## rutile germanium(IV) oxide, interstitial tungsten diffusion, path: the lowest for long-range travel along one line, charge +3
HSE results
remark: a rival form or path lies close; the supercell may bias an open shell's anisotropy; not checked against measurements
strain derivative of the migration barrier for biaxial strain in the (001) plane (tensile positive): -131 meV/%
smallest signed change in migration barrier per unit tensile strain over all orientations, uniaxial stress along [100]: -43 meV/%
largest (most positive) strain coefficient of the migration energy among orientations, under uniaxial tension along [100]: -29 meV/%